First-principles data

## NaAgCl2 [Pmmn]
WC results
remark: doubtful: it includes the strain energy of another functional's geometry
E_f: -1.12 eV atom⁻¹